C15 YCo2, +1.6% biaxial strain in the (111) plane | PBEsol | net magnetic moment μ 0.58 μ_B/atom; vs measured: unstrained YCo2 (amorphous): saturation moment per atom = 1.07 μB (per Co atom, extrapolated to 0 K)
orthorhombic FeTeMoO6 in P21212 | r2SCANh (remark: not the ground state) | net magnetic moment μ 0.44 μ_B/atom
CoAu7 in Fm-3m | HSE12 (remark: not the ground state; doubtful) | net magnetic moment μ 0.26 μ_B/atom
LaFeAl2O6 in P4/mmm | SCAN (remark: not the ground state) | net magnetic moment μ 0.50 μ_B/atom
monoclinic Co7NiGe4 in C2/m | optPBE-vdW | net magnetic moment μ 0.22 μ_B/atom
tetragonal CrCo8 in I4/mmm, +0.8% uniaxial strain along [100] | PBEsol (remark: doubtful) | net magnetic moment μ 0.97 μ_B/atom
orthorhombic TaFePd4 in Cmmm | HSE06 | net magnetic moment μ 0.00 μ_B/atom
tetragonal Co4Ni4N in I4/mmm, +1.2% uniaxial strain along [001] | r2SCAN | net magnetic moment μ 1.04 μ_B/atom
tetragonal TaCo4Ge5 in P4/mmm | WC | net magnetic moment μ 0.22 μ_B/atom
rhombohedral YCuF6 in R-3m | r2SCAN | net magnetic moment μ 0.25 μ_B/atom
trigonal HfZr2Mn3 in P-3m1, spins ferromagnetic | PBEsol | net magnetic moment μ 0.33 μ_B/atom
orthorhombic ReFe2Si3 in Cmmm, on the lattice of MnFe2Si3 | r2SCAN | net magnetic moment μ 0.71 μ_B/atom
tetragonal Ti4RhCo3 in P4/mmm | r2SCAN | net magnetic moment μ 0.43 μ_B/atom
triclinic CuFeCl3I in P1 | r2SCANh (remark: not the ground state) | net magnetic moment μ 0.83 μ_B/atom
monoclinic CuSnO2 in C2/m | vdW-DF-cx | net magnetic moment μ 0.00 μ_B/atom
tetragonal BaMn2Ge2 in I4/mmm, +2% biaxial strain in the (001) plane | MVS | net magnetic moment μ 1.42 μ_B/atom
Sr2CoWO6 in Fm-3m | revTPSS | net magnetic moment μ 0.30 μ_B/atom
tetragonal Na5Co2S4Br in I4mm | HSE06 | net magnetic moment μ 0.00 μ_B/atom
monoclinic MnFeCo3Ni3 in C2/m, on the lattice of MnFePd3Ni3 | r2SCAN | net magnetic moment μ 1.83 μ_B/atom
orthorhombic Mn2B3 in Cmcm, spins ferromagnetic | HSE12s | net magnetic moment μ 1.19 μ_B/atom
TiTaNbCo in F-43m, on the lattice of TiTaMoCo | PBEsol | net magnetic moment μ 0.00 μ_B/atom
BaCr2O4 in Imma | PBEsol (remark: not the ground state) | net magnetic moment μ 0.00 μ_B/atom
cubic RbNaMnH6 in F-43m, on the lattice of KNaMnH6 | WC | net magnetic moment μ 0.33 μ_B/atom
orthorhombic Cu2Co3PtAl2 in Pmmm, on the lattice of Ir2Co3PtAl2 | PBEsol | net magnetic moment μ 0.44 μ_B/atom